| crystal | symmetry | system | method | remark | result |
|---|---|---|---|---|---|
| gaseous V(SH)2 | - | name: bis(sulfanyl)vanadium | binary-encounter-Bethe (BEB) theory on G0W0 levels//ωB97X-D3(BJ) | not checked against measurements | total electron-impact ionization cross section at 10 eV 0.122 Å²; total electron-impact ionization cross section at 12 eV 1.38 Å²; total electron-impact ionization cross section at 15 eV 3.48 Å²; total electron-impact ionization cross section at 20 eV 6.55 Å²; total electron-impact ionization cross section at 30 eV 10.3 Å²; total electron-impact ionization cross section at 50 eV 12.7 Å² |
| amorphous oxide of In and Zn in the atomic ratio 1:3 | - | O atom (bonded to 1 In and 3 Zn; 3.14 Å from the defect) at an O vacancy holding two H (charge +2; as one H on metal and a hydroxyl; the missing O was bonded to 4 Zn; nearest metals Zn at 1.9 Å, Zn at 1.9 Å, Zn at 2.1 Å, Zn at 3.2 Å and Zn at 3.4 Å) | LAK on r²SCAN geometries | such values missed their lab check; a learned potential made the glass | quadrupole coupling C_Q of ¹⁷O -2.84 MHz |
| TiSi (titanium monosilicide) | Pnma | V_Si–He complex, He adjacent to 3 Ti | r2SCAN meta-GGA | - | vibrational energy ħω of He in the fixed host (lowest of three modes) 34 meV; vibrational energy ħω of He in the fixed host (middle of three modes) 39 meV; vibrational energy ħω of He in the fixed host (highest of three modes) 83 meV |
| α-cristobalite SiO2(101) with 4.9 single silanols per nm² | - | reaction O-SiH(NMe2)2* + glycol → O-SiH(NMe2)(OCH2CH2OH)* + HNMe2 (co-reactant's ligand exchange; following O-H* + SiH(NMe2)3 → O-SiH(NMe2)2* + HNMe2; the grafted Si is bonded to one O of the surface), 1.63 nm² cell | r²SCAN+rVV10 | - | change in the cell's outward dipole (after the step, with any gaseous product gone, from the surface before the step) 0.03 e Å |
| reaction [FeI(H2O)5]²⁺(aq) + I⁻(aq) ⇌ [FeI2(H2O)4]⁺(aq) + H2O | - | - | ωB97M-V/SMD//B3LYP-D4 with no outer waters | this method missed its lab check; the method's mean absolute error on like measurements is 9.3 log units | log10 of the binding constant at 25 °C 5.7; standard Gibbs energy of reaction at 25 °C -32.7 kJ/mol |
| bare Cu2O(111) | - | ordered monolayer of the amine C10H6F17N (R-NH2 → RNH2*, R = 1H,1H,2H,2H-perfluorodecyl), 2.15 molecules per nm², 2 per cell | optB88-vdW on rev-vdW-DF2 geometries | this kind of calculation missed its lab check; such changes were mostly too negative; a non-stoichiometric surface may be more stable; includes a rearrangement of the surface | change in work function on coating (the step in the vacuum level, with no band bending) -1.38 eV |
| an O vacancy with added H near the interface of amorphous HfO2 on monolayer WS2 | - | 1.1 Å into the amorphous HfO2 from interface 1 | HSE06+D3(BJ) | one site in one model; the passivant doesn't stay bonded at the defect | net spin moment (charge state +2) 1 μB; length of the H atom's shortest bond, to O (charge state +2) 0.971 Å; intrinsic atomic orbital (IAO) charge of the H atom (charge state +2) 0.37 e; largest Hirshfeld spin of one atom, on Hf (charge state +2) 0.38 μB |
| coherent Si0.5Ge0.5/Si(001) heterostructure with Si0.5Ge0.5 strained to the substrate | - | Ge atom (bonded to 4 Si at 2.38 to 2.40 Å; 2.6 Å from the defect's centre; 7.7 Å into the Si0.5Ge0.5 from the other interface) at interstitial H (charge -1; 7.5 Å into the Si0.5Ge0.5 from the interface) in a stack | r²SCAN ΔSCF on HSE06 geometries | atoms' shifts narrowly missed their lab check; one small model of the interface | core-level Ge 2p binding-energy shift (relative to the mean line inside the Si0.5Ge0.5 without the defect) -0.32 eV |
| cubic Sc2O3 | Ia-3 | F on O's site next to F on O's site, in its lowest form at each charge | DD-r²SCAN | not checked against measurements | relaxation volume (charge 0) 4.9 Å³; slope of the formation energy with tensile biaxial strain in the (001) plane (charge 0, minimum over orientations) -87 meV/%; slope of the formation energy with tensile biaxial strain in the (001) plane (charge 0, maximum over orientations) -23 meV/%; slope of the formation energy with tensile strain under uniaxial stress along [110] (charge 0, minimum over orientations) -58 meV/%; slope of the formation energy with tensile strain under uniaxial stress along [110] (charge 0, maximum over orientations) -8 meV/% |
| amorphous oxide of In and Zn in the atomic ratio 1:2 | - | O atom (bonded to 1 In and 3 Zn at 1.93 to 2.15 Å), quenched, defect-free, sample ID 7 | r²SCAN with semicore states | such values missed their lab check; a learned potential made the glass | quadrupole coupling C_Q of ¹⁷O 2.27 MHz |
| isolated Cu_ad on Co(0001) with a 1/4 ML Cl adlayer | - | - | RPBE | a lower site may have been missed; the added element's arrangement is assumed | distance to the nearest Cl atom (at the easiest hop's saddle) 2.23 Å; height above the clean surface's outermost atom (at the easiest hop's saddle) 0.03 Å; Bader charge (at the easiest hop's saddle) 0.27 e; magnitude of its Hirshfeld spin moment (at the easiest hop's saddle) 0.03 μB |
| zinc-blende aluminum phosphide | F-43m | Ca incorporated on the Al sublattice | r2SCAN meta-GGA | - | unpaired electrons (charge +1) 0.0; unpaired electrons (charge 0) 1; unpaired electrons (charge -1) 0.0 |
| Ni(cyclo[C(CHCH3)CHCHCHCH]) adsorbed on Ni-terminated δ-Ni2Si(100) (axes b < a < c) precovered with 15.3 Si per nm² | - | 1.05 nm² cell | rev-vdW-DF2 | this method missed its lab check on clean surfaces; it binds differently on the clean surface | change in adsorption energy from the clean surface (positive if weaker) 0.70 eV |
| TaP (tantalum phosphide) | I4_1md | isolated 1.83 nm thick (100) slab, 11-atomic-layer film with current flowing along [010] at 300 K | PBEsol + non-self-consistent spin-orbit coupling on rescaled r²SCAN geometries | not checked against measurements; functionals differ widely on its moments | ballistic conductance per width (Fermi level shifted by -0.2 eV) 6.19 G₀/nm; ballistic conductance per width (Fermi level shifted by -0.1 eV) 4.38 G₀/nm; ballistic conductance per width (Fermi level shifted by +0.1 eV) 2.93 G₀/nm; ballistic conductance per width (Fermi level shifted by +0.2 eV) 3.14 G₀/nm |
| hydroxylated m-ZrO2(001) surface at a bridging OH coverage of 7.5 nm⁻² | - | band of the Zr-O stretch of OH bonded to two Zr (mixed with the bend of OH bonded to two Zr; one mode per cell) at the reacting site after the step O-H* + MoO2Cl2 → O-MoO2Cl* + HCl, 1.1 nm² supercell | r²SCAN+rVV10 | the product may have lower forms | mean length of the stretching bonds 2.151 Å; Cartesian force constant between the bond's two atoms (along the bond) 5.3 eV/Å² |
| CoCp(CO)2 adsorbed on hydroxylated wurtzite ZnO(0001), with 5.6 bridging OH per nm² | - | coverage 0.92 per nm², intact | ωB97M-V//r²SCAN+rVV10 | not checked against measurements; the slab has an unscreened polarization field; a bond of the surface opens | adsorption energy (negative if bound) -1.56 eV |
| Ca-Ti co-doped h-BN-like GaN (16.7% Ca, 16.7% Ti of cation sites), constrained to be planar | - | ε_xx = ε_yy = 0% referred to the wurtzite phase's (0001) plane, one SQS realization, Ga32Ca8Ti8N48 | r²SCAN+rVV10 | not checked against measurements | energy relative to the wurtzite film 380.0 meV per formula unit |
| MeOH adsorbed on bare Ag(111) | - | coverage 0.87 per nm², intact | rev-vdW-DF2 | the same calculation in r2SCAN+rVV10 missed its lab check | adsorption energy (negative if bound) -0.35 eV |
| H3PO4 attack on a Si(OSiH3)(OH)2-OSiH3 cluster representing SiO2 with Si–O bond rupture in aqueous medium | - | explicit solvation by 6 further H2O, 1 mol dm⁻³ etchant, by an associative mechanism | PBE0-D3(BJ)/SMD//B3LYP-D4 | this method missed its lab check | Gibbs energy barrier at 25 °C (largest rise from the reactants or any minimum reached first) 71.0 kJ/mol; log10 of the Eyring rate per bond in s⁻¹ (25 °C, 1 mol/L of etchant) 0.4 |
| B1 magnesium oxide | - | Ti incorporated on the Mg sublattice adjacent to H in an interstitial position, charge state 0, C_3v symmetry | r2SCAN meta-GGA | - | bond length H-Ti (at the defect) 1.616 Å; net spin moment 1 μB |
| aqueous conversion of [Zr(C2H3O3)(OH)(H2O)5]²⁺ (dodecahedral, singlet, ligand bound by 1 alcohol OH and 1 carboxyl O, protonated at coordinated alcohol O) to [Zr(C2H2O3)(H2O)6]²⁺ (dodecahedral, singlet, ligand bound by 1 alcohol O and 1 carboxyl O) | - | balanced by liquid water; ligand, in any protonation state: glycolate | r²SCAN-D4/SMD//B3LYP-D4 with no outer waters | not checked against measurements | standard Gibbs energy change at 25 °C -9.0 kJ/mol |
| Al(111) with no preadsorbed species | - | band of the symmetric Al-N stretch of N bonded to two Al and two C (mixed with the motion of the slab's own bonds; one mode per cell) at the reacting site after the step SiMe3* → SiMe2* + Me* (earlier: SiMe3(NMe2) dissociates at its bond to NMe2), 1.1 nm² supercell | r²SCAN+rVV10 | the product may have lower forms | mean length of the stretching bonds 1.997 Å; Cartesian force constant between the bond's two atoms (along the bond) 5.7 eV/Å²; share of the named motion in the band 20 % |
| an extra Mg atom in amorphous CaMgSi2O6 | - | charge +2, Fermi level at mid-gap, mean over cells' lowest sites | r²SCAN+rVV10 on r²SCAN geometries | not checked against measurements; a learned potential made the glass | solution energy (against bulk Mg) -2.81 eV; solution energy (against a free Mg atom) -4.62 eV |
| Ti2N (dititanium nitride) | P4_2/mnm | V_Ti–He complex, He adjacent to 3 N | r2SCAN meta-GGA | rough, from a coarse k-mesh | relaxation volume 0.6 Å³ |
| gaseous Si(vinyl)Cl | - | name: chloro(vinyl)silicon | binary-encounter-Bethe (BEB) theory on Hartree-Fock orbitals with an ωB97M-V threshold | this method missed its lab check | peak total electron-impact ionization cross section 11.3 Å² |
| H3PO4 attack on a Zn(OH)(H2O)2-SeH cluster representing ZnSe with Zn–Se bond rupture in aqueous medium | - | 1 M etchant, 3 more waters treated explicitly, bond from the metal to the incoming group forms first | ωB97M-V/C-PCM//B3LYP-D4 | this method missed its lab check; includes the metal's uptake of water; the metal may hold too few waters | Gibbs energy of the reactant complex relative to the separated reactants (25 °C) -50.5 kJ/mol; Gibbs energy of the first transition state relative to the separated reactants (Zn-O forms, 25 °C) -40.5 kJ/mol; Gibbs energy of the intermediate relative to the separated reactants (with the bond whole and a new group other than water on the metal, 25 °C) -63.6 kJ/mol; Gibbs energy of the second transition state relative to the separated reactants (Zn-Se breaks, 25 °C) -16.9 kJ/mol; Gibbs energy of the product complex relative to the separated reactants (25 °C) -31.0 kJ/mol |
| gas-phase InF3 + SnCl4 ligand-exchange product complex before dissociation into InClF2 and SnCl3F | - | in the singlet electronic state | ωB97X-D3(BJ) | - | Sn-F distance (bond that the reaction forms) 2.05 Å; Sn-F Mayer bond order (bond that the reaction forms) 0.47 |
| oxidative addition (OA) saddle point of the gas-phase reaction IrH(CO)3 + SiH2Cl2 → IrH(SiH2Cl)Cl(CO)3 | - | via the spin-singlet route | ωB97X-D3(BJ) | - | Si-Cl distance (breaking bond) 2.19 Å; Si-Cl Mayer bond order (breaking bond) 0.88; Ir-Si distance (forming bond) 2.71 Å; Ir-Si Mayer bond order (forming bond) 0.35; Ir-Cl distance (forming bond) 2.49 Å; Ir-Cl Mayer bond order (forming bond) 0.33 |
| AlN(10-10), with one OH on each top Al and one H on each top N | - | band of the bend of OH bonded to Al (mixed with the Al-O stretch of OH bonded to Al; one mode per cell) at the reacting site after the step O-H* + Hf(NMe2)4 → O-Hf(NMe2)3* + HNMe2, 0.9 nm² cell | rev-vdW-DF2 | the product may have lower forms | harmonic wavenumber 688 cm-1 |
| CuAu-I ordered InGaAs2 | P-4m2 | S on As's site next to a vacancy of In, an ordered alloy, in its lowest form at each charge | r2SCAN meta-GGA | not checked against measurements | lowest principal value of the elastic dipole (positive if it expands the crystal) (charge -2, Fermi level at the valence band top) -13.7 eV; middle principal value of the elastic dipole (positive if it expands the crystal) (charge -2, Fermi level at the valence band top) -13.5 eV; highest principal value of the elastic dipole (positive if it expands the crystal) (charge -2, Fermi level at the valence band top) -5.6 eV |
| W(110)/m-HfO2(010)/W(110) MIM stack | - | added N atom (bonded to 3 W at 2.10 to 2.19 Å and 2 Hf at 2.13 to 2.39 Å; 1.5 Å outside the electrode's outer plane) at N on O's site (1.5 Å outside the electrode's outer plane) in a stack | r2SCAN meta-GGA | one small model of the interface; atoms move off their sites | Bader charge of N (ground state) -1.69 e |
| B_Si at the (211) twin boundary in C11b WSi2 | - | solute on the Si site 3.4 Å away from the interface plane, boundary area of 0.85 nm² per solute atom | r2SCAN meta-GGA | not checked against measurements | segregation energy from a substitutional site in bulk WSi2 (negative if bound) -0.05 eV |